Simulation summary

In2SnTe (I-42d); r2SCAN+rVV10 (remark: without LO-TO splitting); maximum zone-center phonon frequency (no LO-TO splitting): 199 cm⁻¹
CuAl2CrTi2S8 (Cm); r2SCAN meta-GGA (remark: without LO-TO splitting); maximum zone-center phonon frequency (no LO-TO splitting): 440 cm⁻¹
D019 Ti3In (P63/mmc); r2SCAN meta-GGA (remark: without LO-TO splitting); maximum zone-center phonon frequency (no LO-TO splitting): 270 cm⁻¹
C2H8Li2N8O8 (C2/c); r2SCAN+rVV10 (remark: without LO-TO splitting); maximum zone-center phonon frequency (no LO-TO splitting): 3598 cm⁻¹
Ba3V2O7 (I4/mmm); r2SCAN+U (remark: has imaginary modes; without LO-TO splitting); maximum zone-center phonon frequency (no LO-TO splitting): 652 cm⁻¹
GdCd4O(BO3)3 (Cm); r2SCAN meta-GGA (remark: has imaginary modes; without LO-TO splitting); maximum zone-center phonon frequency (no LO-TO splitting): 1335 cm⁻¹
NdCrS3 (Pnma); r2SCAN meta-GGA (remark: without LO-TO splitting); maximum zone-center phonon frequency (no LO-TO splitting): 378 cm⁻¹
CsCl-type ruthenium monosilicide (Pm-3m); r2SCAN meta-GGA (remark: without LO-TO splitting); maximum zone-center phonon frequency (no LO-TO splitting): 233 cm⁻¹
CuNiF4 (Cmmm); r2SCAN+U (remark: has imaginary modes; without LO-TO splitting); maximum zone-center phonon frequency (no LO-TO splitting): 541 cm⁻¹
CuMoF6 (P-1); r2SCAN+U (remark: without LO-TO splitting); maximum zone-center phonon frequency (no LO-TO splitting): 603 cm⁻¹
Ti2Pt2InSb (I-42d); r2SCAN meta-GGA (remark: without LO-TO splitting); maximum zone-center phonon frequency (no LO-TO splitting): 263 cm⁻¹
RbGdS2 (R-3m); r2SCAN+rVV10 (remark: without LO-TO splitting); maximum zone-center phonon frequency (no LO-TO splitting): 270 cm⁻¹